First-principles data

Task: estimate the r2SCAN molecular dynamics result for the recoil ejection of Ti from the surface of bare TiN(100) modified by O replacing N (5.6 per square nanometre) (Ti pushed directly away from the surface along its normal, 3 Ti-N and 2 Ti-O bonds holding it, 0.27 Å beneath the uppermost atom, 0.71 nm² cell at 0 K) (remark: not checked against measurements; the free atom's calculated spin isn't the real one's).
Answer: outward kinetic energy left to the Ti once it has escaped (estimated after a recoil of 7.839 eV) 0.34 eV and outward kinetic energy left to the Ti once it has escaped (estimated after a recoil of 11.23 eV) 3.58 eV

Task: estimate the r2SCAN result for the metal atom (of those within 4 Å) whose 1s level changes most at interstitial H (charge +1) in amorphous In-Ga-Zn-O (In:Ga:Zn = 2:1:1) (remark: such values missed their lab check, which had only other elements; a learned potential made the glass; some sites include a lasting rearrangement of the glass).
Answer: size of the quadrupole coupling C_Q of ¹¹⁵In (mean over 19 sites where that is In) 245 MHz, size of the quadrupole coupling C_Q of ¹¹⁵In (lowest of 19 sites where that is In) 118 MHz, size of the quadrupole coupling C_Q of ¹¹⁵In (highest of 19 sites where that is In) 366 MHz, scatter (1σ) of the size of the quadrupole coupling C_Q of ¹¹⁵In (over 19 sites where that is In) 76 MHz and size of the quadrupole coupling C_Q of ¹¹⁵In (mean over the 11 sites where it's bonded to 5 O) 248 MHz

Task: estimate the r2SCAN molecular dynamics result for the recoil ejection of MoCl from the surface of initially bare Mo(100), then modified (added Cl: 5.1 per nm²) (kick along the outward normal to the group MoCl as a whole with ligands that it shared with its neighbours, which has 9 Mo-Mo and 1 Cl-Mo bonds to the surface and whose Mo lies 2.12 Å below the highest atom, 0.79 nm² cell at 0 K, one trajectory after a recoil of 8.187 eV).
Answer: magnetic moment within the MoCl's atomic spheres (at 15.91 fs) 0.00 μB, magnetic moment within the MoCl's atomic spheres (at 33.62 fs) 2.46 μB, magnetic moment within the MoCl's atomic spheres (at 53.78 fs) 3.11 μB, magnetic moment within the MoCl's atomic spheres (at 76.45 fs) 3.49 μB, magnetic moment within the MoCl's atomic spheres (at 105.03 fs) 3.82 μB and magnetic moment within the MoCl's atomic spheres (at 135.85 fs) 3.90 μB

Task: estimate the r2SCAN result for an In atom (bonded to 5 O; to 6 O without the defect; 2.24 Å from the defect) at an O vacancy holding one H (charge -1; as H on metal; the missing O was bonded to 4 In; nearest metals In at 1.7 Å, In at 2.3 Å, In at 2.4 Å, In at 2.7 Å and In at 3.2 Å) in a-InGaO (In:Ga = 3:1) (remark: such values missed their lab check, which had only other elements; a learned potential made the glass; it may ionize in a larger cell; metals trap two of the electrons, and in HSE06 such forms are almost never as stable as charge +1).
Answer: quadrupole coupling C_Q of ¹¹⁵In 162 MHz and field-gradient asymmetry η 0.75

Task: estimate the HSE06 on r2SCAN geometries result for a Zn atom (neighbours O at 1.88, 1.88 and 1.91 Å; nearest metal Ga at 2.75 Å; 1.91 Å from the defect) at an O vacancy (charge +1; the missing O was bonded to 2 Ga and 1 Zn; nearest metals Ga at 1.8 Å, Zn at 1.9 Å, Ga at 2.2 Å, Ga at 2.7 Å and Zn at 3.3 Å) in a-GaZnO (Ga:Zn = 2:1) (remark: not checked against measurements; a learned potential made the glass; the isotropic part lacks core polarization; this form is never the stable one in HSE06).
Answer: isotropic ⁶⁷Zn hyperfine coupling 49.2 MHz, principal ⁶⁷Zn hyperfine value (smallest in size) 39.9 MHz, principal ⁶⁷Zn hyperfine value (middle in size) 41.6 MHz and principal ⁶⁷Zn hyperfine value (largest in size) 66.1 MHz

Task: estimate the r2SCAN+rVV10 result for the band of the symmetric N-H stretch of NH2 bonded to two Hf (one mode per cell) at the reacting site before the step N-H* + SiMe3(NMe2) → N-SiMe3* + HNMe2 on aminated monoclinic HfO$_2$(001) with 3.8 bridging NH$_2$ and 3.8 bridging OH per nm² (1.1 nm² supercell).
Answer: mean length of the stretching bonds 1.014 Å and Cartesian force constant between the bond's two atoms (along the bond) 40.9 eV/Å²

Q: What does LAK on r2SCAN geometries give for the F-43m AlAs host with oxygen incorporated at 1.56% of the arsenic lattice positions (3.4×10²⁰ cm⁻³) (neutral impurities periodically arranged on sites of 3m symmetry, undoped crystal's r2SCAN cell dimensions, no spin-orbit interaction) (remark: not checked against measurements)?
A: The calculated mean energy of the majority-spin impurity band in the gap (above the valence band edge) is 0.97 eV, the calculated bottom of the majority-spin impurity band in the gap (above the valence band edge) is 0.80 eV, the calculated top of the majority-spin impurity band in the gap (above the valence band edge) is 1.02 eV, the filling of the majority-spin impurity band in the gap is 100 %, the share on O of the majority-spin impurity band in the gap is 12 % and the share on O's neighbors of the majority-spin impurity band in the gap is 37 %.

Task: estimate the rev-vdW-DF2 result for Pt adatom on a freestanding 1T-phase ZrS$_2$ monolayer (remark: not checked against measurements).
Answer: binding energy of the free neutral atom to the sheet (positive if bound) 4.96 eV

Q: What does r2SCAN give for an In atom (bonded to 5 O; 3.95 Å from the defect) at an O vacancy (charge +2; the missing O was bonded to 2 In and 2 Ga; nearest metals In at 2.0 Å, Ga at 2.3 Å, Ga at 2.4 Å, In at 2.5 Å and In at 3.5 Å) in amorphous In-Ga oxide (In:Ga = 1:2) (remark: not checked against measurements; a learned potential made the glass; without the cell's charged background, about 0.2 eV higher per unit of positive charge; with the core hole its sign may differ)?
A: The initial-state In 1s binding-energy shift (relative to its element's mean in the defect-free film) is 0.17 eV and the initial-state In 1s binding-energy shift (relative to the same atom without the defect) is 0.06 eV.

Q: What does r2SCAN ΔSCF on r2SCAN+rVV10 geometries give for a C atom (bonded to 3 H and C; C-C 1.53 Å; one of 2 alike) of intact adsorbed AlEt3 on bare W(110) (coverage 0.88 per nm²) (remark: not checked against measurements; at best metastable, as a reacted form is lower)?
A: The core-level C 1s binding-energy shift (relative to C bonded to 3 H and C in gaseous AlEt3, after adding the adsorbate-free surface's work function) is -0.80 eV, the initial-state part of the C 1s shift (relative to C bonded to 3 H and C in gaseous AlEt3, after adding the adsorbate-free surface's work function) is 1.24 eV and the final-state (screening) part of the C 1s shift (relative to C bonded to 3 H and C in gaseous AlEt3, after adding the adsorbate-free surface's work function) is -2.04 eV.

Q: What does PBEsol give for a single Ru adatom on monolayer WSe2 under 3% of biaxial tension (remark: the same calculation in r2SCAN+rVV10 missed its lab check on metal adatoms)?
A: The adsorption energy from the free atom (negative if bound) is -3.232 eV.

Task: estimate the HSE06 result for the (N$_{O}$ + Zn$_{Al}$) complex in corundum (alumina) (q = 0, S = 1, approximate C1 symmetry) (remark: such values missed their lab check; not corrected for spin contamination).
Answer: zero-field splitting D (spin-spin part only) 40541 MHz and size of the zero-field splitting E (spin-spin part only) 549 MHz